Compound; Case; Theory; Remark; Trap energy ET − EV for the 0/-1 transition, with EV of 4H-SiC [eV]
C interstitial near the 4H-SiC(112̄0)/nitrided SiO₂ interface; 0.1 Å into amorphous SiO₂ from interface 2, bonded to 1 H + 1 N + 1 Si at charge +2 and to 1 O + 2 Si at charge -2; r²SCAN; "one site in one model; one charge is only metastable; includes a wider rearrangement of the stack; its rebonding leaves an atom further out short of a bond; the defect moves or rebonds away from this site; the same calculation in HSE06 missed its lab check"; 3.40